Simulation summary

compound, case, functional, remark, result
"N2/h-BN (single molecule, free-standing monolayer, vacancy of one N and its three neighbours, 6 rim atoms replaced by O)", at the maximum of the minimum-energy path through the sheet, r²SCAN+rVV10, -, calculated gap between the filled and empty levels at Γ (in a periodic sheet of 68 atoms) 5.40 eV
atomic xenon (one atom) on a free-standing pristine two-layer sheet of hexagonal SiO2, in its well within the opening, HSE06-D3(BJ) on r²SCAN+rVV10 geometries, -, calculated gap between the filled and empty levels at Γ (in a periodic sheet of 84 atoms) 7.44 eV
"one H2O molecule on free-standing monolayer 1H-MoS2 with two S vacancies, one in each face and as close as they can be", physisorbed, HSE06-D3(BJ) on r²SCAN+rVV10 geometries, the molecule can also react with the sheet, calculated gap between the filled and empty levels at Γ (in a periodic sheet of 79 atoms) 1.69 eV
single O2 molecule interacting with a perfect freestanding hexagonal SiO2 bilayer, physisorbed, r²SCAN+rVV10, -, calculated gap between the filled and empty levels at Γ (in a periodic sheet of 84 atoms) 3.38 eV
one B atom on free-standing monolayer h-BN with a single N vacancy, "the relaxed defect's two sides differ, and one is called the upper, where it lands from below", HSE06-D3(BJ) on r²SCAN+rVV10 geometries, -, calculated gap between the filled and empty levels at Γ (in a periodic sheet of 71 atoms) 2.84 eV
one Ar atom on free-standing pristine monolayer 1H-MoS2, in its physisorption well, HSE06-D3(BJ) on r²SCAN+rVV10 geometries, -, calculated gap between the filled and empty levels at Γ (in a periodic sheet of 81 atoms) 2.17 eV
one Se atom on free-standing monolayer h-BN with a divacancy, where it lands, HSE06-D3(BJ) on r²SCAN+rVV10 geometries, bonds of the sheet break open, calculated gap between the filled and empty levels at Γ (in a periodic sheet of 70 atoms) 3.52 eV
one Kr atom on free-standing monolayer h-BN with a four-atom hole (one N and its three neighbours) whose 6 rim atoms are replaced by O, physisorbed, HSE06-D3(BJ) on r²SCAN+rVV10 geometries, -, calculated gap between the filled and empty levels at Γ (in a periodic sheet of 68 atoms) 5.84 eV